tetragonal LaZn2PN4 in I-42m was studied in DFT-HSE06, where its lattice thermal conductivity along a at 300 K by the Boltzmann equation in HSE06 equals 10.00 W/(m K), its lattice thermal conductivity along b at 300 K by the Boltzmann equation in HSE06 equals 10.00 W/(m K), its lattice thermal conductivity along c at 300 K by the Boltzmann equation in HSE06 equals 6.71 W/(m K), its free path beyond which half of the heat is carried at 300 K by the Boltzmann equation in HSE06 equals 71.4 nm, its mean lattice thermal conductivity with one isotope of each element at 300 K by the Boltzmann equation in HSE06 equals 9.09 W/(m K) and its share of the heat-carrying phonons' scattering that is by four-phonon collisions at 300 K by the Boltzmann equation in HSE06 equals 5.5 %.

Within DFT-HSE06, tetragonal SrCuSF in P4/nmm is found to have a lattice thermal conductivity along a at 300 K by the Boltzmann equation in HSE06 of 2.47 W/(m K), a lattice thermal conductivity along b at 300 K by the Boltzmann equation in HSE06 of 2.47 W/(m K), a lattice thermal conductivity along c at 300 K by the Boltzmann equation in HSE06 of 1.38 W/(m K), a free path beyond which half of the heat is carried at 300 K by the Boltzmann equation in HSE06 of 7.6 nm, a mean lattice thermal conductivity with one isotope of each element at 300 K by the Boltzmann equation in HSE06 of 2.11 W/(m K) and a share of the heat-carrying phonons' scattering that is by four-phonon collisions at 300 K by the Boltzmann equation in HSE06 of 21.1 %.

monoclinic CuMg5O6 in C2/m was studied in DFT-HSE06 (remark: without scattering by spins), where its lattice thermal conductivity along a at 300 K by the Boltzmann equation in HSE06 equals 13.00 W/(m K), its lattice thermal conductivity along b at 300 K by the Boltzmann equation in HSE06 equals 14.53 W/(m K), its lattice thermal conductivity along c at 300 K by the Boltzmann equation in HSE06 equals 12.85 W/(m K), its mean lattice thermal conductivity with one isotope of each element at 300 K by the Boltzmann equation in HSE06 equals 14.08 W/(m K) and its lattice thermal conductivity in its best direction at 300 K by the Boltzmann equation in HSE06 equals 14.69 W/(m K).

Within DFT-HSE06, tetragonal MgBeSe2 in I-42d is found to have a lattice thermal conductivity along a at 300 K by the Boltzmann equation in HSE06 of 20.08 W/(m K), a lattice thermal conductivity along b at 300 K by the Boltzmann equation in HSE06 of 20.08 W/(m K), a lattice thermal conductivity along c at 300 K by the Boltzmann equation in HSE06 of 17.30 W/(m K), a free path beyond which half of the heat is carried at 300 K by the Boltzmann equation in HSE06 of 123.1 nm, a mean lattice thermal conductivity with one isotope of each element at 300 K by the Boltzmann equation in HSE06 of 21.10 W/(m K) and a share of the heat-carrying phonons' scattering that is by four-phonon collisions at 300 K by the Boltzmann equation in HSE06 of 7.4 %.

Na2PrIO6 in P21/c was studied in DFT-HSE06, where its lattice thermal conductivity along a at 300 K by the Boltzmann equation in HSE06 equals 1.17 W/(m K), its lattice thermal conductivity along b at 300 K by the Boltzmann equation in HSE06 equals 1.13 W/(m K), its lattice thermal conductivity along c at 300 K by the Boltzmann equation in HSE06 equals 1.13 W/(m K), its free path beyond which half of the heat is carried at 300 K by the Boltzmann equation in HSE06 equals 4.3 nm, its mean lattice thermal conductivity with one isotope of each element at 300 K by the Boltzmann equation in HSE06 equals 1.18 W/(m K) and its share of the heat-carrying phonons' scattering that is by four-phonon collisions at 300 K by the Boltzmann equation in HSE06 equals 23.1 %.

Within DFT-HSE06, triclinic AgGa2Si2AsP4 in P1 is found to have a lattice thermal conductivity along a at 300 K by the Boltzmann equation in HSE06 of 11.75 W/(m K), a lattice thermal conductivity along b at 300 K by the Boltzmann equation in HSE06 of 13.04 W/(m K), a lattice thermal conductivity along c at 300 K by the Boltzmann equation in HSE06 of 12.68 W/(m K), a free path beyond which half of the heat is carried at 300 K by the Boltzmann equation in HSE06 of 400.7 nm, a mean lattice thermal conductivity with one isotope of each element at 300 K by the Boltzmann equation in HSE06 of 12.67 W/(m K) and a share of the heat-carrying phonons' scattering that is by four-phonon collisions at 300 K by the Boltzmann equation in HSE06 of 6.3 %.

orthorhombic Pt2TiO6 in Pbcn was studied in DFT-HSE06, where its lattice thermal conductivity along a at 300 K by the Boltzmann equation in HSE06 equals 13.56 W/(m K), its lattice thermal conductivity along b at 300 K by the Boltzmann equation in HSE06 equals 22.11 W/(m K), its lattice thermal conductivity along c at 300 K by the Boltzmann equation in HSE06 equals 28.38 W/(m K), its free path beyond which half of the heat is carried at 300 K by the Boltzmann equation in HSE06 equals 115.5 nm, its mean lattice thermal conductivity with one isotope of each element at 300 K by the Boltzmann equation in HSE06 equals 21.55 W/(m K) and its share of the heat-carrying phonons' scattering that is by four-phonon collisions at 300 K by the Boltzmann equation in HSE06 equals 3.6 %.

hexagonal Mg2Sn3O8 in P63mc was studied in DFT-HSE06, where its lattice thermal conductivity along a at 300 K by the Boltzmann equation in HSE06 equals 13.70 W/(m K), its lattice thermal conductivity along b at 300 K by the Boltzmann equation in HSE06 equals 13.70 W/(m K), its lattice thermal conductivity along c at 300 K by the Boltzmann equation in HSE06 equals 6.67 W/(m K), its free path beyond which half of the heat is carried at 300 K by the Boltzmann equation in HSE06 equals 99.9 nm, its mean lattice thermal conductivity with one isotope of each element at 300 K by the Boltzmann equation in HSE06 equals 11.74 W/(m K) and its share of the heat-carrying phonons' scattering that is by four-phonon collisions at 300 K by the Boltzmann equation in HSE06 equals 2.9 %.

Within DFT-HSE06, monoclinic Ga4SnO8 in C2/m is found to have a lattice thermal conductivity along a at 300 K by the Boltzmann equation in HSE06 of 8.48 W/(m K), a lattice thermal conductivity along b at 300 K by the Boltzmann equation in HSE06 of 19.51 W/(m K), a lattice thermal conductivity along c at 300 K by the Boltzmann equation in HSE06 of 11.37 W/(m K), a free path beyond which half of the heat is carried at 300 K by the Boltzmann equation in HSE06 of 51.8 nm, a mean lattice thermal conductivity with one isotope of each element at 300 K by the Boltzmann equation in HSE06 of 13.35 W/(m K) and a share of the heat-carrying phonons' scattering that is by four-phonon collisions at 300 K by the Boltzmann equation in HSE06 of 5.0 %.

hexagonal zinc oxide (ZnO) in P63mc was studied in DFT-HSE06, where its lattice thermal conductivity along a at 300 K by the Boltzmann equation in HSE06 equals 42.86 W/(m K), its lattice thermal conductivity along b at 300 K by the Boltzmann equation in HSE06 equals 42.86 W/(m K), its lattice thermal conductivity along c at 300 K by the Boltzmann equation in HSE06 equals 42.00 W/(m K), its free path beyond which half of the heat is carried at 300 K by the Boltzmann equation in HSE06 equals 142.4 nm, its mean lattice thermal conductivity with one isotope of each element at 300 K by the Boltzmann equation in HSE06 equals 46.78 W/(m K) and its share of the heat-carrying phonons' scattering that is by four-phonon collisions at 300 K by the Boltzmann equation in HSE06 equals 9.7 %. As measured, ZnO (wurtzite, P63mc) has a thermal conductivity of 60 W/(m K) (in the basal plane) and a thermal conductivity of 69 W/(m K) (along c).

Within HSE06+D3, hexagonal boron nitride (BN) in P63/mmc is found to have a lattice thermal conductivity along a at 300 K by the Boltzmann equation in HSE06 of 301.19 W/(m K), a lattice thermal conductivity along b at 300 K by the Boltzmann equation in HSE06 of 301.19 W/(m K), a lattice thermal conductivity along c at 300 K by the Boltzmann equation in HSE06 of 4.84 W/(m K), a share of the heat-carrying phonons' scattering that is by four-phonon collisions at 300 K by the Boltzmann equation in HSE06 of 8.2 %, a lattice thermal conductivity in its best direction at 300 K by the Boltzmann equation in HSE06 of 301.19 W/(m K) and a free path beyond which half of the heat is carried at 300 K by the Boltzmann equation in HSE06 of 81.3 nm. As measured, BN (hexagonal, P63/mmc) has a thermal conductivity of 400 W/(m K) (in the basal plane, 298 K, bulk, approximate) and a thermal conductivity of 1.7 W/(m K) (polycrystal, along c, 298 K, pyrolytic BN, textured).

Within DFT-HSE06, tetragonal TlCu3O2 in I4/mmm is found to have a lattice thermal conductivity along a at 300 K by the Boltzmann equation in HSE06 of 0.58 W/(m K), a lattice thermal conductivity along b at 300 K by the Boltzmann equation in HSE06 of 0.58 W/(m K), a lattice thermal conductivity along c at 300 K by the Boltzmann equation in HSE06 of 0.32 W/(m K), a free path beyond which half of the heat is carried at 300 K by the Boltzmann equation in HSE06 of 4.0 nm, a mean lattice thermal conductivity with one isotope of each element at 300 K by the Boltzmann equation in HSE06 of 0.50 W/(m K) and a share of the heat-carrying phonons' scattering that is by four-phonon collisions at 300 K by the Boltzmann equation in HSE06 of 23.0 %.